Computed values

1. ordered Cd0.25Zn0.75O in R-3m, #166: AK13 (remark: doubtful) ε_∞ (isotropic average) 4.836, isotropically averaged refractive index n(λ → ∞) 2.199
2. TiW2O8 in P-3m1: N12 ε_∞ (isotropic average) 4.403, isotropically averaged refractive index n(λ → ∞) 2.098, extraordinary minus ordinary refractive index -0.195
3. Li6O6U in R-3m, #166: DFT-PBEsol ε_∞ (isotropic average) 3.211, isotropically averaged refractive index n(λ → ∞) 1.792, extraordinary minus ordinary refractive index -0.067, lowest optical-branch frequency at the BZ center (negative for an imaginary mode) 37.79 1/cm
4. GeN2Na2 in C2/m, #12: DFT-PBEsol (remark: doubtful) ε_∞ (isotropic average) 4.332, isotropically averaged refractive index n(λ → ∞) 2.081